HSEsol predicts that the (110) surface of Zr2O (space group Pnnm) (11.4 Å film) has a computed band gap of 0.0 eV.

HSE06 hybrid DFT gives the (110) surface of cubic AgCuSn (space group #216) (4.3 Å film) (remark: doubtful: it includes the strain energy of another functional's geometry) a surface energy of 0.8 J/m².

DFT (PBEsol) predicts that the (100) surface of monoclinic Pd<sub>5</sub>Se (space group #12) (7.7 Å film) has a surface energy of 0.8 J/m².

vdW-DF3-opt1 predicts that the (010) surface of orthorhombic CaPb<sub>2</sub>Te<sub>3</sub> (space group #71) (6.4 Å film) has an electron affinity of 3.3 eV.

HISS+SOC predicts that the (10-11) surface of hexagonal La<sub>2</sub>O<sub>3</sub> (5.9 Å film) has an ionization potential of 4.1 eV.

r2SCAN+rVV10 predicts that Li substituting for Ni in ZrNi2Si2 (space group I4/mmm) (1 in 10) has a substitution energy of 0.9 eV.

DFT (PBEsol) gives tetragonal CaAg<sub>5</sub>F<sub>8</sub> (space group #82) a lattice constant a of 7.023 Å and a lattice constant c of 7.972 Å.

r2SCAN+D3(BJ) gives the (010) surface of orthorhombic Cu<sub>2</sub>GeSe<sub>3</sub> (17.5 Å film) (remark: doubtful: it includes the strain energy of another functional's geometry) a surface energy of 0.5 J/m².

r2SCAN meta-GGA predicts that orthorhombic Y<sub>2</sub>Pt<sub>5</sub>Cu<sub>5</sub> (space group #47) has a density of states within about 0.4 eV of the Fermi level of 0.362 states/eV per atom.

PET-OMAD-S+D3(BJ) (machine-learned potential) predicts that Cd4HgS2Se3 (space group Cm) has a volume of 26 Å³ per atom.

r2SCAN meta-GGA gives a neutral Ga-on-Sc antisite (site 2 of 2) in Sc3GaAl2N6 (space group P-3m1) (48-atom cell) a mean outward shift of the defect site's first shell of neighbours of -0.038 Å and a largest shift of a host atom of 0.042 Å.

HSE06 hybrid DFT gives the (10-11) surface of rhombohedral Ti<sub>4</sub>C (space group #166) (5.1 Å film) (remark: doubtful: it includes the strain energy of another functional's geometry) a surface energy of 2.1 J/m².

rev-vdW-DF2 predicts that the As<sub>Si</sub> defect in orthorhombic SrRh<sub>2</sub>SiGe (space group #67) (1 in 6) (remark: doubtful: it includes the strain energy of another functional's geometry) has a substitution energy of 0.4 eV.

DFT (PBEsol) predicts that orthorhombic Ta<sub>3</sub>MnIr<sub>4</sub> (space group #65) has a volume of 15 Å³ per atom.

DFT (PBEsol) predicts that the (001) surface of lacunar spinel V<sub>4</sub>GeSe<sub>8</sub> (space group #216) (5.0 Å film) has a surface energy of 0.4 J/m².

r2SCAN meta-GGA gives I substituting for Br in Y3O4Br (space group Cmcm) (16.7% I) a computed widest gap near the Fermi level of 5.036 eV and a computed gap between filled and empty levels of 5.036 eV.

HISS predicts that the (100) surface of tetragonal KNaGdTaO<sub>5</sub> (space group #129) (5.6 Å film) has an electron affinity of 1.7 eV.

Stillinger-Weber (force field) gives Cd4HgSe5 (space group R3m) a lowest optical phonon at the zone centre (negative if imaginary) of 35.13 cm⁻¹.

DFT (PBEsol) predicts that the neutral Va<sub>Sc</sub> defect in rhombohedral ScAgTe<sub>2</sub> (space group #160) (28-atom cell, from the pure elements) has a defect formation energy of 4.3 eV.

HSE06 hybrid DFT gives the (001) surface of monoclinic Na<sub>2</sub>TiO<sub>3</sub> (space group #15) (10.0 Å film) an electron affinity of 1.3 eV.

PET-OMat-S (machine-learned potential) predicts that a neutral Pd vacancy (site 1 of 3) in Fe3Pd5 (space group Cmmm) (32-atom cell, Fe-rich) has a defect formation energy of 1.4 eV.

r2SCAN+D3(BJ) gives the (100) surface of tetragonal NaLaTiO<sub>4</sub> (space group #129) (9.4 Å film) an electron affinity of 2.0 eV.

DFT (PBEsol) gives hexagonal Y<sub>3</sub>MnAl<sub>3</sub>SiGe (space group #174) a density of 4.922 g/cm³, a mean distance to the nearest neighbour of 2.710 Å, a lattice constant a of 6.856 Å, a lattice constant c of 4.172 Å, a mean distance from Ge to its 9 nearest neighbours of 2.866 Å and a mean distance from Si to its 9 nearest neighbours of 2.848 Å.

HSE06 hybrid DFT predicts that the neutral Va<sub>Cd</sub> defect (next to 1 O) in trigonal Cd<sub>2</sub>OS (space group #156) (36-atom cell) (remark: doubtful) has a net spin moment of the cell of 2 μB.

MACE-MPA-0 (machine-learned potential) predicts that monoclinic ordered Mg<sub>0.5</sub>Cd<sub>0.25</sub>Hg<sub>0.25</sub>Se (space group #8) has an energy of formation of -0.8 eV per atom.

OFR2 predicts that cubic MgY<sub>3</sub>C (space group #221) has a density of states within about 0.4 eV of the Fermi level of 0.981 states/eV per atom.

GW (G0W0@PBE) predicts that rhombohedral CsRbAuCl (space group #160) has a computed smallest direct gap of 5.126 eV.

DFT (PBEsol) gives orthorhombic MgNiSn<sub>2</sub> (space group #65) a bulk modulus of 71 GPa.

vdW-DF2 predicts that the neutral Si<sub>i</sub> defect in tetragonal ordered Ge<sub>0.75</sub>Si<sub>0.25</sub> (space group #122) (64-atom cell, Ge-rich) (remark: doubtful: it includes the strain energy of another functional's geometry) has a defect formation energy of 4.8 eV.

HSE06 hybrid DFT gives the (110) surface of cubic MgYNiCu (space group #216) (6.9 Å film) a density of states within about 0.2 eV of the Fermi level of 0.547 states/eV per atom.

DFT (PBEsol) gives the Zr<sub>Nb</sub> defect (14-fold site) in orthorhombic Nb<sub>3</sub>N (space group #62) (1 in 24) a density of states within about 0.4 eV of the Fermi level of 0.554 states/eV per atom.

r2SCAN meta-GGA predicts that orthorhombic RuCo<sub>4</sub>Al<sub>2</sub>Si<sub>3</sub> (space group #38) has a density of states within about 0.4 eV of the Fermi level of 0.223 states/eV per atom, a spin polarisation near the Fermi level of 47.69 % and a largest spin moment on one atom of 0.830 μB.